Simulation summary

Ti5Co6Zn in Immm, (001) surface, 6.2 Å film | PET-OMat-S (machine-learned potential) | surface energy γ: 2.06 J m-2
MnPt2Zn8 in Immm, (010)-oriented surface, film thickness 3.5 Å | optB88-vdW (remark: not the ground state; doubtful: it includes the strain energy of another functional's geometry) | surface energy γ: 1.36 J m-2
Hf2ZnC in P6_3/mmc, (10-10)-oriented surface, film thickness 14.0 Å | PET-MAD-S 1.6 (machine-learned potential) | surface energy γ: 2.44 J m-2
La3Cu2Zn in P4/mmm, (110) surface, 5.1 Å film | PBEsol | surface energy γ: 0.90 J m-2
Pd5Al6 in C2/m, (110)-oriented surface, film thickness 11.0 Å | r2SCAN+rVV10 (remark: doubtful: it includes the strain energy of another functional's geometry) | surface energy γ: 1.89 J m-2
Ca4AuSnN2 in Amm2, (010)-oriented surface, film thickness 3.5 Å | HSEsol (remark: doubtful: it includes the strain energy of another functional's geometry) | surface energy γ: 0.93 J m-2
VCoNi2Si5 in Imm2, (010) surface, 3.8 Å film | TM (remark: doubtful: it includes the strain energy of another functional's geometry) | surface energy γ: 2.05 J m-2
Ca2MgAu in P4/mmm, (110)-oriented surface, film thickness 5.1 Å | PBEsol | surface energy γ: 0.62 J m-2